Calculated properties

Q: What does r²SCAN give for a recoiling B atom in BN (hexagonal BN structure, bonded to 3 N, 192-atom cell at 0 K, at r2SCAN+rVV10's lattice, kicked about 3° off [10-10], 59° from pointing at a bonded neighbour, on a line that passes 0.1 Å from the N atom 2.9 Å ahead, one trajectory after a recoil of 67.5 eV) (remark: not checked against measurements)?
A: The energy stored in the relaxed damage is 9.34 eV.